formula & case & functional & remark & zero-point energy correction [eV] \\
\hline
gaseous Co(acac)(C4H6)⁻ & quartet, anion of: (acetylacetonato)(butadiene)cobalt & ωB97X-D3(BJ) & a ground state's spin is unsure & 5.348 \\
gaseous Sc(NHMe)3⁺ & doublet, cation of: tris(methylamido)scandium & ωB97X-D3(BJ) & - & 4.328 \\
gaseous Sn(Me-amd)2⁺ & doublet, cation of: bis(N,N'-dimethylacetamidinato)tin & ωB97X-D3(BJ) & - & 7.199 \\
gaseous YCl2(NEt2)⁺ & doublet, cation of: dichloro(diethylamido)yttrium & ωB97X-D3(BJ) & - & 3.791 \\
gaseous Zr(vinyl)(NMe2)3⁺ & doublet, rearranged, cation of: tris(dimethylamido)(vinyl)zirconium & ωB97X-D3(BJ) & - & 7.798 \\
gaseous BCl2(NC4H8) & name: dichloro(pyrrolidino)borane & ωB97X-D3(BJ) & - & 3.497 \\
gaseous Ru(CO)2(tBu-dad)⁺ & doublet, cation of: dicarbonyl(1,4-di-tert-butyl-1,4-diazabutadiene)ruthenium & ωB97X-D3(BJ) & - & 8.462 \\